Simulation summary

| Compound | Space group | Method | Remark | ΔH_f [eV/atom] | observed |
|---|---|---|---|---|---|
| CaLa2TiO6 | C2/m | DFT-HSE06 | - | -3.39 | - |
| GaCrCu2O4 | C2/m | DFT-r2SCAN | - | -1.64 | - |
| Ni2TaSi2 | I4/mmm | RPA@r2SCAN | - | -0.42 | - |
| CGe8Si3 | P3m1 | DFT-r2SCAN | - | 0.26 | - |
| SnTiCaO5 | C2/c | DFT-r2SCAN | - | -2.68 | - |
| In2TiCl6 | C2/m | optB88-vdW | - | -1.64 | - |
| LiCsS2 | Imm2 | DFT-r2SCAN | doubtful: it relaxed to a cell whose proportions differ from the given one's by over 8% | -1.00 | - |
| spinel Hf3N4 | - | DFT-PBEsol | - | -1.69 | - |
| Al2InScN4 | P-4m2 | rSCAN | - | -1.25 | - |
| LaCd3Al2 | P6/mmm | GAM | - | 0.06 | - |
| RhMoP | P-62m | DFT-r2SCAN | - | -0.62 | - |
| Pt2NbGe3 | Pm | MS-PBEl | doubtful: it includes the strain energy of another functional's geometry | -0.42 | - |
| Ag2CdSnS4 | I-42m | DFT-r2SCAN | - | -0.45 | Ag2CdSnS4 (phase not stated): formation enthalpy -383.3 kJ/mol (298 K) |
| Lu4Se3S3 | Pmc21 | vdW-DF-C09 | doubtful: it includes the strain energy of another functional's geometry | -2.05 | - |
| CuNiBa2As2 | P-6m2 | r2SCAN+rVV10 | - | -0.86 | - |
| Ga6InP5As2 | R3m | DFT (LDA) | doubtful: it includes the strain energy of another functional's geometry | -0.32 | - |